compound  space group  system  theory  result
MgNi6Si4  R-3m  (10-14) surface, no spin  DFT-r2SCAN  E_surf 1.59 J m-2
Sr16Co7CrNb8O48  C2/m  -  r2SCAN+U  bulk modulus 167 GPa
tetragonal Au3Pd4Sc  I4/mmm, tetragonal  -  DFT-r2SCAN  shear modulus G 47 GPa; modulus of elasticity 129 GPa
tetragonal BiIn3Se2(112) surface  I4/mmm, tetragonal  -  RPBE  E_surf 0.11 J m-2
cubic AlIn3O6  Ia-3, cubic  -  G0W0 from r2SCAN  calculated E_g^QP (G₀W₀) 3.57 eV
tetragonal GeO8Zr3  I-42m, tetragonal  -  r2SCAN (on a learned potential's structures, which DFT didn't relax again where its forces were small, with any size correction from that potential's own relaxations)  copper interstitial migration energy along the most favorable pathway 1.173 eV
monoclinic CuPtTe4  P2/m, monoclinic  -  r2SCAN+rVV10  mass density 8.77 g/cc; ΔE vs. competing phases 20 meV/atom; atomization energy per atom 3.59 eV/atom; N(E_F) 0.49 per eV per atom
trigonal Ca24Co5O36Rh  P-3, trigonal  -  r2SCAN+U  V/N 12.2 A^3/atom
orthorhombic BiIIn2Se4  Pnma, orthorhombic  zinc in an interstitial position (Zn_i)  the study of a defect in DD-RSH-CAM (in r2SCAN+rVV10's lattice)  depth of the defect donor level below the conduction band edge (DD-RSH-CAM functional) 0.61 eV; min(E_T − E_V, E_C − E_T) for the deepest defect level in DD-RSH-CAM 0.61 eV
trigonal Ba12La8Nb8O60Ti7Zr  P3m1, trigonal  -  DFT-HSE06  calculated energy gap 4.09 eV
orthorhombic BrCrS  Pmmn, orthorhombic  -  r2SCAN+rVV10  V/N 22.2 A^3/atom
monoclinic Nb3Rh7  C2/m, monoclinic  -  r2SCAN+rVV10  E_form -0.54 eV/atom
orthorhombic K2O2Zn  Ibam, orthorhombic  -  DFT-HSE06  calculated lowest direct bandgap 3.82 eV
tetragonal SSe4Zn5  I-4, tetragonal  -  DFT-r2SCAN  V/N 22.1 A^3/atom
Ca2Sn3O8  C2/m  -  r2SCAN, without spin-orbit coupling, over all directions  conduction-band effective mass 0.38 m₀
Ca2Rh3Si5  Ibam  -  DFT-r2SCAN  V/N 16.4 A^3/atom